At the rev-vdW-DF2 level, CH₂CCH/CoSi₂(110) with mixed Co/Si termination shows a shortest bond from adsorbate C to surface Si of 1.85 Å, a shortest bond from adsorbate C to surface Co of 1.96 Å, a longest C-H bond length within the adsorbate of 1.10 Å and a longest C-C bond length within the adsorbate of 1.44 Å.
At the rev-vdW-DF2 level, CHCHCHCHCH adsorbed on C49 TiSi₂(021) with Si termination (a < c < b setting) shows a shortest bond from adsorbate C to surface Si of 1.87 Å, a shortest bond from adsorbate C to surface Ti of 2.37 Å and a longest C-C bond length within the adsorbate of 1.42 Å.